r2SCAN meta-GGA gives the (10-11) surface of rhombohedral ordered Ta0.5Nb1.5O3 (R-3, rhombohedral) an ionization potential of 4.46 eV.
r2SCAN meta-GGA gives hexagonal FeN (P6_3mc, hexagonal) a maximum phonon frequency ω_max at the Gamma point (no NAC) of 587 cm-1.